Crystal  Symmetry  Functional  Calculated E_gap [eV]
Rb2SnAs2  Ibam, orthorhombic  optB88-vdW  0.60